DFT results

Task: estimate the one-shot HSE06 on r²SCAN+rVV10 orbitals and geometries result for a slab model of the monoclinic HfO2 (010) surface (P21/c, free-standing, 6 cation layers) (at -1.5% biaxial strain, bare) (remark: not checked against measurements; the k-mesh can miss a band edge).
Answer: electron affinity from the bulk CBM, averaged over both surfaces 3.27 eV